InGaZnO₄ in a low-density amorphous state at 5.53 g/cm³, Ga atom (bonded to 4 O; 3.57 Å from the defect) at an O vacancy holding two H (charge +2; as one H on metal and a hydroxyl; the missing O was bonded to 2 In and 2 Zn; nearest metals In at 1.9 Å, In at 2.1 Å, Zn at 2.4 Å, Zn at 3.1 Å and Ga at 3.6 Å)
functional: r2SCAN meta-GGA
remark: not checked against measurements; a learned potential made the glass; without the cell's charged background, about 0.2 eV higher per unit of positive charge; with the core hole its sign may differ
Ga 1s binding energy shift in the initial-state approximation, relative to the Ga mean in the pristine film: 0.62 eV
initial-state Ga 1s core-level shift (CLS) from the same atom's binding energy in the pristine structure: 0.10 eV